| Formula | Space group | System | Functional | Remark | Surface energy [J/m2] |
|---|---|---|---|---|---|
| SrPdAu4 | P-6m2 | (11-22) surface | r2SCAN | - | 1.1 |
| (10-1)-oriented Ba<sub>3</sub>Zn<sub>2</sub>As<sub>4</sub> surface | C2/m | - | r2SCAN+rVV10 | - | 0.7 |
| (10-10)-oriented LaRh<sub>6</sub>Ge<sub>4</sub> surface | P-6m2 | - | r2SCAN | - | 1.9 |
| (100)-oriented YRhGa surface | Pnma | - | r2SCAN | - | 1.5 |
| (11-1)-oriented Ba<sub>3</sub>O<sub>2</sub>Br surface | P2<sub>1</sub>/m | - | r2SCAN | - | 0.3 |
| Na2C2O4 | P21/c | (001) surface | r2SCAN+rVV10 | - | 0.4 |
| (310)-oriented In<sub>4</sub>PbBi<sub>3</sub> surface | I4/mcm | - | r2SCAN+rVV10 | - | 0.5 |
| (110)-oriented MgSnN<sub>2</sub> surface | Pna2<sub>1</sub> | - | r2SCAN+rVV10 | may be polar | 2.0 |
| Hf4Zr3N8 | C2/m | (001) surface | r2SCAN | - | 1.6 |
| (101)-oriented La<sub>2</sub>GeS surface | I4<sub>1</sub>/amd | - | r2SCAN | - | 0.9 |
| BaAg2Sn2 | I4/mmm | (102) surface | r2SCAN+rVV10 | - | 0.8 |
| (116)-oriented Hg<sub>2</sub>Cd<sub>2</sub>ZnSe<sub>5</sub> surface | I-4m2 | - | r2SCAN+rVV10 | - | 0.4 |
| (010)-oriented Ca<sub>2</sub>CdSe<sub>3</sub> surface | Cc | - | r2SCAN+rVV10 | - | 0.5 |
| (110)-oriented In<sub>2</sub>GeSe surface | I-42d | - | r2SCAN+rVV10 | - | 0.6 |
| (10-11)-oriented Zr<sub>2</sub>Co<sub>3</sub>Ga surface | P6<sub>3</sub>/mmc | - | r2SCAN | - | 2.1 |
| (10-11)-oriented Co<sub>2</sub>CuGe<sub>2</sub> surface | P-6m2 | - | r2SCAN | - | 0.8 |